Computed values

Cs2KIrH6 (Fm-3m, No. 225)
functional: DFT-PBEsol
isotropic Poisson ratio (VRH): 0.281
longitudinal sound velocity vl (polycrystalline): 2.902 km/s
polycrystalline transverse sound velocity: 1.603 km/s
ΘD (elastic): 208.0 K

Hf3In (Pm-3n, No. 223)
functional: DFT-PBEsol
isotropic Poisson ratio (VRH): 0.275
longitudinal sound velocity vl (polycrystalline): 3.919 km/s
polycrystalline transverse sound velocity: 2.183 km/s
ΘD (elastic): 262.4 K

Y2Ir6B (Fm-3m, No. 225)
functional: DFT-PBEsol
isotropic Poisson ratio (VRH): 0.280
longitudinal sound velocity vl (polycrystalline): 5.024 km/s
polycrystalline transverse sound velocity: 2.776 km/s
ΘD (elastic): 373.0 K

KNa2Bi (Fm-3m, No. 225), with the lattice vectors of KNa2Sb
functional: DFT (LDA)
isotropic Poisson ratio (VRH): 0.230
longitudinal sound velocity vl (polycrystalline): 3.304 km/s
polycrystalline transverse sound velocity: 1.957 km/s
ΘD (elastic): 216.2 K

ZrAuAl (F-43m, No. 216)
functional: DFT (LDA)
isotropic Poisson ratio (VRH): 0.306
longitudinal sound velocity vl (polycrystalline): 4.982 km/s
polycrystalline transverse sound velocity: 2.633 km/s
ΘD (elastic): 323.2 K

Sr3InO (Pm-3m)
functional: DFT (LDA)
isotropic Poisson ratio (VRH): 0.301

LiH (Fm-3m)
functional: DFT-PBEsol
isotropic Poisson ratio (VRH): 0.070
longitudinal sound velocity vl (polycrystalline): 10.80 km/s
polycrystalline transverse sound velocity: 7.340 km/s
ΘD (elastic): 1199 K
measured: Poisson's ratio = 0.089 (polycrystal, 298 K, 7Li isotope, Voigt average of single-crystal constants, ultrasound), longitudinal speed of sound = 10.05 km/s (polycrystal, 298 K, 7Li isotope, ultrasound), transverse speed of sound = 6.7 km/s (polycrystal, 298 K, 7Li isotope, shock waves), Debye temperature = 953 K (0 to 300 K, calorimetric, 7Li isotope, average over 0-300 K)

CaZnBr2 (R-3m)
functional: DFT-PBEsol
remark: doubtful: two programs disagree under PBEsol
isotropic Poisson ratio (VRH): 0.262

TiMoSi2 (C2/m, No. 12)
functional: DFT-PBEsol
isotropic Poisson ratio (VRH): 0.324
longitudinal sound velocity vl (polycrystalline): 6.789 km/s
polycrystalline transverse sound velocity: 3.466 km/s
ΘD (elastic): 477.9 K

Hf2Ru6C (Fm-3m, No. 225)
functional: DFT-PBEsol
isotropic Poisson ratio (VRH): 0.296
longitudinal sound velocity vl (polycrystalline): 5.870 km/s
polycrystalline transverse sound velocity: 3.157 km/s
ΘD (elastic): 437.3 K

FrKTiCl6 (F-43m, No. 216)
functional: DFT-PBEsol
isotropic Poisson ratio (VRH): 0.302
longitudinal sound velocity vl (polycrystalline): 2.418 km/s
polycrystalline transverse sound velocity: 1.289 km/s
ΘD (elastic): 140.5 K

SrGeSn2O6 (Imm2)
functional: DFT-PBEsol
isotropic Poisson ratio (VRH): 0.283
longitudinal sound velocity vl (polycrystalline): 5.827 km/s
polycrystalline transverse sound velocity: 3.206 km/s
ΘD (elastic): 451.9 K

W3Ru (Pm-3n, No. 223)
functional: DFT-r2SCAN
isotropic Poisson ratio (VRH): 0.310
longitudinal sound velocity vl (polycrystalline): 5.401 km/s
polycrystalline transverse sound velocity: 2.836 km/s
ΘD (elastic): 378.6 K

SrPt4Ag (F-43m, No. 216)
functional: PET-OMAD-S (machine-learned potential)
isotropic Poisson ratio (VRH): 0.311
longitudinal sound velocity vl (polycrystalline): 3.997 km/s
polycrystalline transverse sound velocity: 2.092 km/s
ΘD (elastic): 265.8 K

W3Fe (Cmmm, No. 65)
functional: DFT-PBEsol
isotropic Poisson ratio (VRH): 0.300
longitudinal sound velocity vl (polycrystalline): 5.142 km/s
polycrystalline transverse sound velocity: 2.749 km/s
ΘD (elastic): 374.3 K

Rb2CaMgF6 (Fm-3m, No. 225)
functional: DFT-PBEsol
isotropic Poisson ratio (VRH): 0.262
longitudinal sound velocity vl (polycrystalline): 5.361 km/s
polycrystalline transverse sound velocity: 3.043 km/s
ΘD (elastic): 406.4 K

CrNiIrPt (Pmmm)
functional: DFT-PBEsol
isotropic Poisson ratio (VRH): 0.280
longitudinal sound velocity vl (polycrystalline): 5.352 km/s
polycrystalline transverse sound velocity: 2.960 km/s
ΘD (elastic): 418.5 K

Li6NO5I (F-43m)
functional: vdW-DF2
isotropic Poisson ratio (VRH): 0.241
longitudinal sound velocity vl (polycrystalline): 5.881 km/s
polycrystalline transverse sound velocity: 3.435 km/s
ΘD (elastic): 503.8 K

CaPdF6 (Fm-3m, No. 225)
functional: HSE12s
isotropic Poisson ratio (VRH): 0.327

Cu3PS4 (P-43m, No. 215)
functional: DFT-PBEsol
isotropic Poisson ratio (VRH): 0.339
longitudinal sound velocity vl (polycrystalline): 5.673 km/s
polycrystalline transverse sound velocity: 2.799 km/s
ΘD (elastic): 365.4 K

Hf4CO3 (Pm-3m)
functional: DFT-HSE06
isotropic Poisson ratio (VRH): 0.337
longitudinal sound velocity vl (polycrystalline): 5.024 km/s
polycrystalline transverse sound velocity: 2.493 km/s
ΘD (elastic): 365.8 K

MgY3O (Pm-3m, No. 221)
functional: DFT-r2SCAN
isotropic Poisson ratio (VRH): 0.211
longitudinal sound velocity vl (polycrystalline): 5.664 km/s
polycrystalline transverse sound velocity: 3.429 km/s
ΘD (elastic): 399.1 K

LaCuGe2 (R-3m, No. 166)
functional: DFT-PBEsol
isotropic Poisson ratio (VRH): 0.350
longitudinal sound velocity vl (polycrystalline): 4.221 km/s
polycrystalline transverse sound velocity: 2.027 km/s
ΘD (elastic): 251.3 K

RhLiCu4 (F-43m, No. 216)
functional: HISS
isotropic Poisson ratio (VRH): 0.303
longitudinal sound velocity vl (polycrystalline): 4.828 km/s
polycrystalline transverse sound velocity: 2.568 km/s
ΘD (elastic): 364.7 K

AlCoIrNi (Pmmm, No. 47)
functional: DFT-PBEsol
isotropic Poisson ratio (VRH): 0.319
longitudinal sound velocity vl (polycrystalline): 5.355 km/s
polycrystalline transverse sound velocity: 2.759 km/s
ΘD (elastic): 401.9 K

MoAl (Fd-3m, No. 227)
functional: DFT-PBEsol
isotropic Poisson ratio (VRH): 0.360
longitudinal sound velocity vl (polycrystalline): 6.318 km/s
polycrystalline transverse sound velocity: 2.954 km/s
ΘD (elastic): 403.9 K

VPtGa (F-43m, No. 216)
functional: DFT-PBEsol
isotropic Poisson ratio (VRH): 0.348
longitudinal sound velocity vl (polycrystalline): 4.887 km/s
polycrystalline transverse sound velocity: 2.357 km/s
ΘD (elastic): 310.2 K

V6IrGe (Pm-3, No. 200)
functional: DFT-PBEsol
isotropic Poisson ratio (VRH): 0.293
longitudinal sound velocity vl (polycrystalline): 6.410 km/s
polycrystalline transverse sound velocity: 3.466 km/s
ΘD (elastic): 488.1 K

SrLaZn2Sb2 (P-3m1, No. 164)
functional: DFT-PBEsol
isotropic Poisson ratio (VRH): 0.222
longitudinal sound velocity vl (polycrystalline): 3.975 km/s
polycrystalline transverse sound velocity: 2.376 km/s
ΘD (elastic): 263.7 K

Cs2SrMgBr6 (Fm-3m)
functional: AM05+U
isotropic Poisson ratio (VRH): 0.286
longitudinal sound velocity vl (polycrystalline): 2.955 km/s
polycrystalline transverse sound velocity: 1.618 km/s
ΘD (elastic): 162.2 K

TiV2Ru (Immm, No. 71)
functional: DFT-PBEsol
isotropic Poisson ratio (VRH): 0.297
longitudinal sound velocity vl (polycrystalline): 6.740 km/s
polycrystalline transverse sound velocity: 3.623 km/s
ΘD (elastic): 504.4 K

FeCo5Ge2 (I4/mmm)
functional: DFT-PBEsol
isotropic Poisson ratio (VRH): 0.354
longitudinal sound velocity vl (polycrystalline): 5.730 km/s
polycrystalline transverse sound velocity: 2.726 km/s
ΘD (elastic): 410.5 K